We ran r2SCAN+rVV10 on the reaction Cl(g) → Cl(surface) on initially bare RuAl(110), after adsorbing 12.0 Cl per nm² (1.00 nm² cell) (remark: this method missed its lab check; a rebuilt layer, which a real surface needn't reach; r2SCAN+rVV10's magnetism here may be an artefact) and found that its avg. reaction energy, zero to current coverage is -3.45 eV.
When the gas-phase reaction [BH2(OiPr)]2 → 2 BH2(OiPr) is calculated with ωB97M(2)//PBE0-D3(BJ) (remark: not checked against measurements), the dissociation enthalpy ΔH at 298 K is 49.1 kJ mol⁻¹.
When the etch step (*Si)3Si(OH) + H2O(g) + H2O(g) → (*Si)2Si(OH)2 + *SiH + H2O(g) (H2O breaking the Si-Si back bond, with a second H2O as the proton's relay) on Si(111) surface with each topmost Si atom bonded to one H atom (1.15 nm² cell) is calculated with r2SCAN+rVV10, the final-state length of the newly formed Si–O bond is 1.65 angstrom and the final-state length of the newly formed Si–H bond is 1.49 angstrom.
When the surface reaction SiH2F2* → SiH2F* + F* on the Si-terminated PtSi(011) surface (axes b < a < c) is calculated with harmonic transition-state theory on RPBE//rev-vdW-DF2 (remark: the reactant is unbound in this method, so this means little), the log10 kf(200 °C) in s⁻¹ is 1.8, the log10 kf(300 °C) in s⁻¹ is 3.5 and the log10 kf(400 °C) in s⁻¹ is 4.7.
When the reaction Ge (adatom) + Si (top layer) → Ge (top layer) + Si (adatom) (incorporation of an adatom) on clean Si(001)-2x1 with its in-plane lattice constant changed by +3.0% (2.51 nm² cell) is calculated with RPBE//r2SCAN+rVV10 (remark: not checked against measurements; includes a change in the dimers' buckling and spins), the incorporation energy (negative if favorable) is 0.05 eV.
We ran rev-vdW-DF2 on Cp adsorbed on Al/Sc-terminated Al3Sc(111) (remark: this method missed its lab check) and found that its ΔE_form (ref. CH4(g) and H2(g)) is 4.34 eV.
We ran ωB97M-V//ωB97X-D3(BJ) on the reaction TaF2(OH)(g) + e⁻ → TaF2⁻(g) + OH(g) (remark: not checked against measurements; a ground state's spin is unsure) and found that its thermodynamic energy threshold E_thr at 0 K is 4.17 eV.
We ran scalar-relativistic r2SCAN on an isolated neutral Sc–Tc atom pair (lowest electronic state found, the interaction energy over the bare nuclei's repulsion) (remark: not checked against measurements) and found that its φ(r = 0.6 Å) is 0.0410, its φ(r = 0.7 Å) is 0.0281 and its φ(r = 0.8 Å) is 0.0185.
When gaseous H2O2 (name: hydrogen peroxide) is calculated with ωB97M-V//ωB97X-D3(BJ), the vertical ionization energy is 11.56 eV and the ionization energy (adiabatic) is 10.45 eV.
We ran r2SCAN with semicore states on a Ga atom (bonded to 5 O at 1.83 to 2.15 Å) in amorphous InGaZnO_x (In/Ga/Zn molar ratio 1/1/4) (defect-free, quenched sample 3) (remark: such values missed their lab check; a learned potential made the glass) and found that its C_Q(⁷¹Ga) is 27.6 MHz.
We ran r²SCAN on the bound O–vacancy pair, with the vacancy on the Rh site, in rhodium aluminide (RhAl) (space group Pm-3m, No. 221) (O next to 4 Al and 1 Rh) and found that its closest O-Al contact is 1.99 angstrom, its closest O-Rh contact is 2.12 angstrom and its off-centre distance of oxygen from the closest ideal rhodium site (vacated) is 1.14 angstrom.
When the gas-phase ligand-exchange reaction Ti(CH3)Cl3 + SiH2Cl2 → TiCl4 + SiH2ClCH3 is calculated with ωB97M-V//ωB97X-D3(BJ), the Eckart tunneling correction factor for the highest transition state at 100 °C is 1, the Eckart tunneling correction factor for the highest transition state at 200 °C is 1, the Eckart tunneling correction factor for the highest transition state at 300 °C is 1 and the Eckart tunneling correction factor for the highest transition state at 400 °C is 1.